Computed values

Al₂In₂AsPSb₂ (space group Pm, #6) by PBE0 (remark: doubtful: it includes the strain energy of another functional's geometry) => energy of mixing from InAlAsSb and InAlPSb in the R3m structure 1.579 meV/atom
PtPdGeSi (space group Pmn21), Ga substituting for Ge, 12.5% Ga by LDA => density of states within about 0.4 eV of the Fermi level 0.272 states/eV per atom
ZrTiSi4 (space group P2/c), neutral Si vacancy (next to 5 Si, 1 Ti and 4 Zr), 36-atom cell by PBEsol => mean outward shift of the defect site's first shell of neighbours 0.000 Å, largest shift of a host atom 0.150 Å
cadmium tetraphosphide(010) surface (space group P2₁/c, #14), 10.2-Å-thick slab by PBEsol => mean distance to the nearest neighbour 2.297 Å, distance between the film's outermost nuclei 8.890 Å, shortest distance between two atoms 2.165 Å
Bi₂Sn₂Ni₃(001) surface (space group C2/m, #12), 15.6-Å-thick slab by PBEsol => work function 4.23 eV
Ba2BiSbO4Cl2 (space group Amm2) by WC => formation energy -2.10 eV per atom
Ge11C (space group P3m1), neutral Ge vacancy (site 6 of 11), 36-atom cell by r²SCAN => density of states within about 0.4 eV of the Fermi level 0.228 states/eV per atom
r-boron nitride (space group R3m, #160), isolated sheet, 1L by LDA => formation energy -1.52 eV per atom
Cu2InGaO4 (space group P-3m1) by PBE0 => calculated widest gap near the Fermi level 2.487 eV, calculated gap between filled and empty levels 2.487 eV
CuPt (space group R3̄m, #166) by PBE => density of states within about 0.2 eV of the Fermi level 0.506 states/eV per atom, mean Fermi velocity 6.554 10⁵ m/s
Ga₃InSe₄ (space group Cm, #8), isolated sheet, 1L by PET-OMat-S+D3(BJ) (machine-learned potential) => formation energy -0.47 eV per atom
GeSi14C (space group P3m1), Sn substituting for Ge, 1 in 4 by GFN1-xTB (tight binding) => density of states within about 0.4 eV of the Fermi level 0.099 states/eV per atom
LaBiScAlO6 (space group I-4) by PBE (remark: doubtful) => hole mass (harmonic mean over directions) 1.294 m_e
SnPb3O4 (space group I4mm), sheet, 2 layers by rev-vdW-DF2 => calculated smallest direct gap 1.484 eV
β-trigermanium tetranitride, neutral Ge-site vacancy (V_Ge), Ge-rich case, periodic cell with 28 atoms by PBE => formation energy 8.76 eV
Ge₂CO₂ (space group I4̄m2, #119), isolated sheet, number of layers: 3 by PBE+D3(BJ) => mean distance to the nearest neighbour 1.846 Å, height between the outermost atoms 16.64 Å, mean spacing of the layers 6.229 Å
ZrTi₅N₆ (space group P3̄m1, #164), B substitutional on N (B_N) (site 3 of 3), x_B = 5.56% by r²SCAN => density of states within about 0.4 eV of the Fermi level 0.376 states/eV per atom
NiPdGe (space group P4/nmm, #129), neutral Ge-site vacancy (V_Ge), 24-atom supercell by PBEsol => density of states within about 0.4 eV of the Fermi level 0.407 states/eV per atom
PbZr₃Hf₂ (space group P6̄m2, #187) by PBE => density of states within about 0.4 eV of the Fermi level 0.879 states/eV per atom
BiSb₃SeTe₅ (space group Cm, #8) by HSEsol => calculated widest gap near the Fermi level 0.386 eV, calculated gap between filled and empty levels 0.386 eV
NiCoIrSi₆(100) surface (space group I4mm, #107), 5.8-Å-thick slab by SevenNet-l3i5 (machine-learned potential) => surface energy 1.41 J/m²
LaB6 (space group Pm-3m), Zr substituting for La, 1 in 8 by PBEsol => substitution energy 3.37 eV
SnGe2N4 (space group Imma), C substituting for N (next to 3 Ge and 1 Sn), 1 in 16 by PBE+D3 => substitution energy 2.92 eV
ScNbB2 (space group Pmn21), (100) surface, 7.9 Å film by PBE => mean distance to the nearest neighbour 2.062 Å, distance between the film's outermost nuclei 6.695 Å, shortest distance between two atoms 1.730 Å